DFT results

We ran HSE on the (100) ScHfTi₂Sb₂ surface in #107 (3.9 Å film) (remark: doubtful: it includes the strain energy of another functional's geometry) and found that its E_surf is 1.69 J/m².
When the (100) ScRuCoP₂ surface in #119 (3.8 Å film) is calculated with GGA-PBEsol, the E_surf is 1.98 J/m².
When the (100) surface of LaCu2P2 in I4/mmm (5.8 Å film) is calculated with r2SCAN+SOC, the E_surf is 1.39 J/m².
When the (100) Nb₃AsP₂ surface in #43 (7.1 Å film) is calculated with r²SCAN (remark: doubtful: it includes the strain energy of another functional's geometry), the E_surf is 2.14 J/m².
When the (110) Nb₅In surface in #123 (9.6 Å film) is calculated with optB88-vdW (remark: doubtful: it includes the strain energy of another functional's geometry), the E_surf is 1.97 J/m².
When the (110) Co₂AlSi surface in #123 (3.8 Å film) is calculated with LDA (remark: doubtful: it includes the strain energy of another functional's geometry), the E_surf is 2.43 J/m².
We ran GGA-PBEsol on the (10-10) La₃BiSe₂ surface in #164 (7.6 Å film) and found that its E_surf is 1.07 J/m².
When the (110) ordered BaSe₀.₅Te₀.₅ surface in #123 (16.9 Å film) is calculated with optB86b-vdW (remark: doubtful: it includes the strain energy of another functional's geometry), the E_surf is 0.39 J/m².
When the (110) surface of MgSc2Zn in P4mm (6.6 Å film) is calculated with HSEsol (remark: doubtful: it includes the strain energy of another functional's geometry), the E_surf is 1.15 J/m².
When the (100) Pb₄SnSSe₄ surface in #12 (12.3 Å film) is calculated with rev-vdW-DF2 (remark: doubtful: it includes the strain energy of another functional's geometry), the E_surf is 0.52 J/m².
We ran HSE on the (100) surface of ZrTaSi in P4/nmm (3.8 Å film) (remark: doubtful: it includes the strain energy of another functional's geometry) and found that its E_surf is 2.52 J/m².
We ran r²SCAN on the (11-20) MgScAu₂Si₂ surface in #187 (6.3 Å film) and found that its E_surf is 1.36 J/m².
We ran SevenNet-l3i5 (machine-learned potential) on the (110) Hf₃Zr₂N₄ surface in #12 (12.1 Å film) and found that its E_surf is 1.82 J/m².
When the (10-10) surface of Sc2Ni3Zn in P63/mmc (8.6 Å film) is calculated with optB88-vdW (remark: doubtful: it includes the strain energy of another functional's geometry), the E_surf is 2.12 J/m².
When the (10-10) Au₃CuIn₂Sn₆ surface in #164 (3.8 Å film) is calculated with r²SCAN, the E_surf is 0.49 J/m².
We ran MACE-MPA-0 (machine-learned potential) on the (10-10) Al₃PAs₂ surface in #186 (10.3 Å film) and found that its E_surf is 0.63 J/m².
When the (100) Zn₂In₃ surface in #127 (10.8 Å film) is calculated with r2SCAN+SOC, the E_surf is 0.52 J/m².
We ran r²SCAN on the (110) AuAlS₂ surface in #13 (9.4 Å film) and found that its E_surf is 0.68 J/m².
When the (001) surface of MgZrRh in Pnma (16.3 Å film) is calculated with GGA-PBEsol, the E_surf is 2.00 J/m².
When the (101) surface of Ag2Cu3 in P4/nmm (11.3 Å film) is calculated with r²SCAN, the E_surf is 1.38 J/m².
When the (110) rock-salt thulium arsenide surface in #225 (6.1 Å film) is calculated with PBEsol+SOC, the E_surf is 1.27 J/m².
When the (001) orthorhombic nickel germanide surface (11.5 Å film) is calculated with GGA-PBEsol, the E_surf is 1.69 J/m².
We ran GGA-PBEsol on the (100) surface of Zr2N2O in C2/m (15.6 Å film) and found that its E_surf is 1.63 J/m².
When the (110) AuSn₄Sb₂ surface in #12 (7.9 Å film) is calculated with GGA-PBEsol, the E_surf is 0.33 J/m².
When the (100) LaCoGeN surface in #129 (5.7 Å film) is calculated with HSE (remark: doubtful: it includes the strain energy of another functional's geometry), the E_surf is 1.08 J/m².
We ran r2SCAN+SOC on the (101) Ti₄Ru₅Si surface in #123 (11.9 Å film) (remark: doubtful: it includes the strain energy of another functional's geometry) and found that its E_surf is 3.08 J/m².
We ran MACE-MPA-0 (machine-learned potential) on the (10-10) In₂Sn₇ surface in #162 (19.7 Å film) and found that its E_surf is 0.31 J/m².
We ran r2SCAN+rVV10 on the (100) ZrTiPd surface in #129 (7.9 Å film) (remark: doubtful: it includes the strain energy of another functional's geometry) and found that its E_surf is 2.29 J/m².
When the (110) surface of Ta4Mo5 in I4/mmm (20.3 Å film) is calculated with MS0 (remark: doubtful: it includes the strain energy of another functional's geometry), the E_surf is 2.84 J/m².
We ran GGA-PBEsol on the (001) surface of BaPtGe in P213 (13.5 Å film) and found that its E_surf is 1.01 J/m².
We ran HSE on the (11-20) Pd₂NiGe₄ surface in #166 (9.6 Å film) (remark: doubtful: it includes the strain energy of another functional's geometry) and found that its E_surf is 0.97 J/m².
When the (010) Rb₂H₂Te surface in #15 (8.9 Å film) is calculated with SCAN+rVV10 (remark: doubtful: it includes the strain energy of another functional's geometry), the E_surf is 0.25 J/m².